Calculated properties

4H-silicon carbide in P6₃mc, hexagonal, (Fᵢ–Oᵢ) defect complex, 4H polytype, charge 0, spin 1/2, about Cs symmetry, nucleus: C with 4 Si at 1.89 to 1.91 Å, 2.79 Å from the atom with the most spin
functional: DD-PBE0 on HSE06 geometries
remark: this charge is never the stable one
isotropic ¹³C hyperfine coupling constant: 61.5 MHz
axial component b of the carbon-13 hyperfine tensor (A∥ = a + 2b): 8.62 MHz
net spin within the atom's Voronoi cell: 0.089 electrons